Computed values

Crystal & System & Method & Remark & ΔE$_B$(Zn 1s, initial state) with respect to the pristine-film Zn average [eV] & Change in the atom's initial-state Zn 1s binding energy on introducing the defect [eV] \\
\hline
a-InGaZnO$_4$ (cooling rate 3 K/ps) & Zn atom (neighbours O at 1.85, 1.90 and 2.02 Å; H at 1.66 Å; nearest metal Zn at 2.81 Å; 1.62 Å from the defect) at an O vacancy holding one H (charge -1; as H on metal; the missing O was bonded to 1 In, 1 Ga and 2 Zn; nearest metals Zn at 1.6 Å, Zn at 1.9 Å, Ga at 2.2 Å, In at 2.6 Å and Ga at 3.0 Å) & DFT (r2SCAN) & not checked against measurements; a learned potential made the glass; metals trap two of the electrons, and in HSE06 such forms are almost never as stable as charge +1; without the cell's charged background, about 0.2 eV higher per unit of positive charge; with the core hole its sign may differ & 0.76 & 0.63 \\